First-principles data

Pd₇Ni₅, film, in (100) orientation,, thickness ~11 Å, Co replacing the outermost Ni atoms by PBEsol → density of states within about 0.2 eV of the Fermi level 1.534 states/eV per atom, spin polarisation near the Fermi level -68.62 %, largest spin moment on one atom 2.090 μB